- Na$_2$Li$_2$Au in P4/nmm, #129: r2SCAN volume per atom 25.4 Å³/atom